Simulation summary

Calculations on tetragonal P42/nmc Hf0.5Zr0.5O2 with Sb substituting 6.25% of the cation sites and charge-compensating vacancies on 1.56% of the O sites (σ = 0, single SQS configuration, Hf15Zr15Sb2O63) with PBEsol (remark: not checked against measurements; the tetragonal cell is distorted, and is tetragonal only on average) yield a min(apc, bpc, cpc) of 5.080 Å, an intermediate pseudo-cubic cell parameter of 5.088 Å and a length of the longest pseudocubic cell edge of 5.198 Å. With scalar-relativistic r2SCAN, we obtain for a single gas-phase pair of neutral He and Zr atoms (lowest-lying state found, unrestricted orbitals) an excess of α over β electrons at an interatomic distance of 0.7 Å of 2, an excess of α over β electrons at an interatomic distance of 0.8 Å of 2, an excess of α over β electrons at an interatomic distance of 0.9 Å of 2, an excess of α over β electrons at an interatomic distance of 1 Å of 2, an excess of α over β electrons at an interatomic distance of 1.1 Å of 4 and an excess of α over β electrons at an interatomic distance of 1.2 Å of 4. With HSE06 on r2SCAN geometries, we obtain for an O atom (bonded to 3 In and 1 Ga; 3.49 Å from the defect) at interstitial H (charge -1; as a hydroxyl; nearest metals In at 2.6 Å, Ga at 2.6 Å, Ga at 2.8 Å, In at 2.8 Å and In at 3.1 Å) in amorphous 10:1:1 indium-gallium-zinc oxide (remark: such values missed their lab check; a learned potential made the glass; it may ionize in a larger cell; metals trap two of the electrons, and in HSE06 such forms are almost never as stable as charge +1; includes a lasting rearrangement of the glass) a C_Q(¹⁷O) of 1.90 MHz. Calculations on an Cu atom dissolved interstitially in amorphous ZrSiO4 (charge state +2, EF at midgap, averaged over the lowest-energy site of each cell) with r2SCAN (remark: not checked against measurements; a learned potential made the glass) yield an incorporation energy with respect to bulk Cu of 0.98 eV and a solution energy referenced to the isolated Cu atom of -2.92 eV. Calculations on adsorbed TiBr4 on hydroxylated anatase-TiO2(001), 4.7 terminal OH/nm² (molecular adsorption, coverage 0.78 nm⁻²) with HSE06-D3//r2SCAN+rVV10 (remark: not checked against measurements; the real surface's reconstruction is left out) yield an adsorption energy, negative when adsorption is favourable of -1.26 eV. With PBEsol, we obtain for monolayer WSe2 with an adsorbed Re_4 cluster (unreacted on the surface) (remark: the same calculation in r2SCAN+rVV10 missed its lab check) an energy of the heaped or upright form less the flat-lying form of -0.86 eV. With rev-vdW-DF2 on r2SCAN+rVV10 geometries, we obtain for one HF molecule on free-standing monolayer 1H-MoS2 with one S vacancy in the upper face (remark: r2SCAN+rVV10 missed its lab check on the few such cases measured) an adsorption energy (in its physisorption well on the upper side, negative if bound) of -0.202 eV. With scalar-relativistic r2SCAN, we obtain for a single gas-phase pair of neutral Pd and Cd atoms (lowest-lying state found, unrestricted orbitals) an excess of α over β electrons at an interatomic distance of 0.9 Å of 0.00, an excess of α over β electrons at an interatomic distance of 1 Å of 4, an excess of α over β electrons at an interatomic distance of 1.2 Å of 2, an excess of α over β electrons at an interatomic distance of 1.3 Å of 0.00, an excess of α over β electrons at an interatomic distance of 1.4 Å of 0.00 and an excess of α over β electrons at an interatomic distance of 1.5 Å of 0.00. Calculations on hafnium-site magnesium (MgHf) in baddeleyite-type HfO2 (M_tot = 1 μ_B at q = +1, M_tot = 0 μ_B at q = 0) with HISS + one-dimensional multiphonon theory with HSE06 coupling (remark: the same atoms are lower as another defect; the host also self-traps holes; from an extrapolated curve; near or past the s-wave limit, so it only shows fast capture; such values missed their lab check badly, and real capture can be far faster) yield a direct nonradiative multiphonon hole capture cross section at T = 300 K, initial charge state 0 of 9.4e-14 cm². Calculations on RuOF3⁻(g) → RuOF2⁻(g) + F(g) with ωB97M-V//ωB97X-D3(BJ) (remark: not checked against measurements; a ground state's spin is unsure) yield a dissociation energy D_0 of 3.98 eV. Calculations on a full inhibitor layer of pyrrole (bound by pyrrole → C4H4N* + ½ H2) on clean Mo(110) (supercell area 1.54 nm², surface density 4.6 molecules per nm²) with rev-vdW-DF2//r2SCAN+rVV10 (remark: r2SCAN+rVV10 missed its lab check on layers' densities and losses; the full layer is unfavourable at 200 °C and 100 Pa) yield an average reaction energy per molecule of -1.37 eV and a re-adsorption reaction energy of the least strongly bound molecule of -0.11 eV. With scalar-relativistic Hartree-Fock, we obtain for a single gas-phase pair of neutral Ga and Se atoms (lowest-energy electronic solution found, head-on encounter, energy as ECM) (remark: not checked against measurements) an internuclear separation at closest approach for E = 1 eV of 1.776 Å, an internuclear separation at closest approach for E = 3 eV of 1.685 Å, an internuclear separation at closest approach for E = 10 eV of 1.511 Å, an internuclear separation at closest approach for E = 30 eV of 1.290 Å, an internuclear separation at closest approach for E = 100 eV of 1.021 Å and an internuclear separation at closest approach for E = 300 eV of 0.804 Å.